Simulation summary

compound & system & method & remark & result \\
\hline
substrate-free HfO$_{2}$ film 6 cation layers thick, cut parallel to the (100) plane of the monoclinic P21/c crystal & 1 HCl(ads) per side per cell, cell area 27 Å² & r²SCAN+rVV10 & not checked against measurements & layer-averaged cation Bader charge (cation layer 1 from the surface, mean of top and bottom) 2.60 e; layer-averaged cation Bader charge (cation layer 2 from the surface, mean of top and bottom) 2.65 e; layer-averaged cation Bader charge (cation layer 3 from the surface, mean of top and bottom) 2.65 e \\
a free-standing (001) film of 6 cation layers cut from polar orthorhombic (Pca21) ZrO2 & polar axis c, with 1 H2O taken up on each face per 27 Å² cell, faces named by its polarization as cut & r²SCAN+rVV10 & not checked against measurements; the film left that phase as it relaxed, and what it became depends on the search & mean Bader charge of the cations in cation layer 1 from the face the polarization points toward 2.66 e; mean Bader charge of the cations in cation layer 2 from the face the polarization points toward 2.67 e; mean Bader charge of the cations in cation layer 3 from the face the polarization points toward 2.68 e; mean Bader charge of the cations in cation layer 4 from the face the polarization points toward 2.68 e; mean Bader charge of the cations in cation layer 5 from the face the polarization points toward 2.68 e; mean Bader charge of the cations in cation layer 6 from the face the polarization points toward 2.65 e \\
isolated slab with 5 metal-atom layers built from bulk P42/nmc Hf$_{0.5}$Zr$_{0.5}$O$_{2}$ in the (101) orientation & indices defined for lattice constants 3.6, 3.6, 5.2 Å, hafnium and zirconium occupying alternate planes, double-sided adsorption with 3 H$_{2}$O per side in a 45 Å² cell & r²SCAN+rVV10 & not checked against measurements; it may have no barrier to the lower form; sensitive to the arrangement of H; only metastable & mean cation Bader charge Q$_{B}$ in cation layer 1 from the higher-vacuum-level side 2.68 e; mean cation Bader charge Q$_{B}$ in cation layer 2 from the higher-vacuum-level side 2.68 e; mean cation Bader charge Q$_{B}$ in cation layer 3 from the higher-vacuum-level side 2.68 e; mean cation Bader charge Q$_{B}$ in cation layer 4 from the higher-vacuum-level side 2.68 e; mean cation Bader charge Q$_{B}$ in cation layer 5 from the higher-vacuum-level side 2.67 e \\
a free-standing (0001) film of 3 cation layers cut from wurtzite (P63mc) AlN & 2×2 cell, with 1 × (N³⁻ added on the positive face and N³⁻ taken off on the negative face) per 33 Å² cell & r²SCAN+rVV10 & not checked against measurements & mean Bader charge of the cations in cation layer 1 from the face the polarization points toward 2.37 e; mean Bader charge of the cations in cation layer 2 from the face the polarization points toward 2.41 e; mean Bader charge of the cations in cation layer 3 from the face the polarization points toward 2.28 e \\
free-standing TiO$_{2}$(110) thin film (rutile, P42/mnm, 4 cation layers) & double-sided adsorption, 4 HF per side per (2×1) cell of 38 Å² & r²SCAN+rVV10 & not checked against measurements & layer-averaged cation Bader charge (cation layer 1 from the surface, mean of top and bottom) 2.39 e; layer-averaged cation Bader charge (cation layer 2 from the surface, mean of top and bottom) 2.36 e \\
a free-standing (100) film of 12 cation layers cut from rock salt (Fm-3m) MgO & bare & r²SCAN+rVV10 & not checked against measurements & layer-averaged cation Bader charge (cation layer 1 from the surface, mean of top and bottom) 1.68 e; layer-averaged cation Bader charge (cation layer 2 from the surface, mean of top and bottom) 1.67 e; layer-averaged cation Bader charge (cation layer 3 from the surface, mean of top and bottom) 1.67 e; layer-averaged cation Bader charge (cation layer 4 from the surface, mean of top and bottom) 1.67 e; layer-averaged cation Bader charge (cation layer 5 from the surface, mean of top and bottom) 1.67 e; layer-averaged cation Bader charge (cation layer 6 from the surface, mean of top and bottom) 1.67 e \\
substrate-free alpha-Al$_{2}$O$_{3}$ film (R-3c corundum) with (0001) orientation and 8 layers of cations & both surfaces with 1 × (2 Cl in place of one O) per 20 Å² cell each, indexed to a 4.8 Å × 4.8 Å × 13.0 Å cell & r²SCAN+rVV10 & not checked against measurements & layer-averaged cation Bader charge (cation layer 1 from the surface, mean of top and bottom) 2.48 e; layer-averaged cation Bader charge (cation layer 2 from the surface, mean of top and bottom) 2.51 e; layer-averaged cation Bader charge (cation layer 3 from the surface, mean of top and bottom) 2.52 e; layer-averaged cation Bader charge (cation layer 4 from the surface, mean of top and bottom) 2.52 e \\